Computed values

When monoclinic CoGe (C2/m, monoclinic) (partner: Zn(0001), face: (0 1 0)) is calculated with DFT-r2SCAN, the work of adhesion Wad on Zn(0001) (r2SCAN) is 1.51 J/m2, the Wad/W_coh with Zn(0001) (r2SCAN) is 1.945 and the r²SCAN-calculated excess energy per unit area of the interface with Zn(0001) is 0.66 J/m2. When TiNb3C4 (Pm-3m, cubic) is calculated with DFT-r2SCAN, the work of adhesion Wad on Zn(0001) (r2SCAN) is 1.02 J/m2 and the Wad/W_coh with Zn(0001) (r2SCAN) is 1.311. We ran DFT-r2SCAN on CuGe (Imma, orthorhombic) and found that its work of adhesion Wad on Zn(0001) (r2SCAN) is 1.08 J/m2, its r²SCAN-calculated excess energy per unit area of the interface with Zn(0001) is 0.21 J/m2 and its Wad/W_coh with Zn(0001) (r2SCAN) is 1.392.